r2SCAN + spin-orbit coupling + a Boltzmann size-effect model run on half-Heusler MgPtSb (F-43m), averaged over orientations, single crystal with fully diffuse surfaces (remark: not checked against measurements; its bulk resistivity comes from a calculation that missed its lab check) finished: film resistivity ρ at t = 5 nm, T = 295 K = 24.1 uOhm cm, film resistivity ρ at t = 10 nm, T = 295 K = 18.1 uOhm cm, film resistivity ρ at t = 20 nm, T = 295 K = 15.0 uOhm cm, film resistivity ρ at t = 50 nm, T = 295 K = 13.1 uOhm cm